First-principles data

Crystal	Case	Functional	Remark	Energy of reaction for ligand uptake [eV]
ZnF2(110)	reaction Zn(OCH3)* + F* + Si(CH3)3(OCH3)(g) → Zn(OCH3)2* + SiF(CH3)3(g) at a top Zn atom (originally bonded to 5 F), 1.65 nm² cell	HSE06-D3(BJ)//r2SCAN+rVV10	not checked against measurements	-0.33
AlN(0001), with three F for every four top Al atoms	reaction AlCl2* + F* + HCl(g) → AlCl3* + HF(g) at a top Al atom (originally bonded to 3 N and 3 F), A = 1.33 nm² per surface cell	RPBE//r2SCAN+rVV10	not checked against measurements; the polar slab has an unscreened field	0.17
glassy AlF₃	reaction Al* + F* + HNMe2(g) → Al(NMe2)* + HF(g) at a top Al atom (originally bonded to 5 F), A = 1.39 nm² per surface cell	r2SCAN+rVV10	not checked against measurements; one site of one small amorphous model	0.96
glassy HfF₄	reaction Hf(acac)2* + F* + Hacac(g) → Hf(acac)3* + HF(g) at a top Hf atom (originally bonded to 6 F), A = 1.39 nm² per surface cell	rev-vdW-DF2//r2SCAN+rVV10	not checked against measurements; a state may be metastable; crowded by its periodic images; includes a rearrangement of the surface; one site of one small amorphous model	0.53
LaF3(0001)	reaction La* + F* + H2(g) → LaH* + HF(g) at a top La atom (originally bonded to 9 F), 1.33 nm² cell	ωB97M-V//r2SCAN+rVV10	not checked against measurements	2.25
amorphous Al₂O₃ surface with an F coverage of 7.2 nm⁻²	reaction AlH2* + F* + SiH4(g) → AlH3* + SiH3F(g) at a top Al atom (originally bonded to 2 O and 2 F), A = 1.11 nm² per surface cell	ωB97M-V//r2SCAN+rVV10	not checked against measurements; a state may be metastable; one patch of a glass that a learned potential made; the surface is metastable, as it has a lower form	1.42
fluorinated (111) facet of bixbyite In₂O₃ carrying 3.4 F per square nanometre	reaction In* + F* + H(Me2amd)(g) → In(Me2amd)* + HF(g) (Me2amd = N,N'-dimethylacetamidinate) at a top In atom (originally bonded to 3 O and 3 F), A = 1.78 nm² per surface cell	rev-vdW-DF2//r2SCAN+rVV10	not checked against measurements; a state may be metastable	0.19
F-terminated β-Ga₂O₃(010) (11.6 F/nm²)	reaction Ga* + F* + Ga(NMe2)3(g) → Ga(NMe2)* + GaF(NMe2)2(g) at a top Ga atom (originally bonded to 3 F and 2 O), A = 1.37 nm² per surface cell	RPBE//r2SCAN+rVV10	not checked against measurements; the surface is metastable, as it has a lower form	-0.89
amorphous HfO₂ surface with an F coverage of 6.7 nm⁻²	reaction HfI3* + F* + HI(g) → HfI4* + HF(g) at a top Hf atom (originally bonded to 5 F and 1 O), A = 1.19 nm² per surface cell	r2SCAN+rVV10	not checked against measurements; a state may be metastable; one patch of a glass that a learned potential made; the surface is metastable, as it has a lower form	0.33
GaF3(01-12) at its fivefold site	reaction Ga(NMe2)2* + F* + HNMe2(g) → Ga(NMe2)3* + HF(g) at a top Ga atom (originally bonded to 5 F), 2.01 nm² cell	HSE06-D3(BJ)//r2SCAN+rVV10	not checked against measurements; a state may be metastable	0.23
SnF₄(001) surface	reaction SnCl3* + F* + HCl(g) → SnCl4* + HF(g) at a top Sn atom (originally bonded to 6 F), A = 1.65 nm² per surface cell	HSE06-D3(BJ)//r2SCAN+rVV10	not checked against measurements; a state may be metastable	0.20
SrF₂(111) surface	reaction Sr* + F* + Sn(acac)2(g) → Sr(acac)* + SnF(acac)(g) at a top Sr atom (originally bonded to 7 F), A = 1.29 nm² per surface cell	RPBE//r2SCAN+rVV10	not checked against measurements	0.63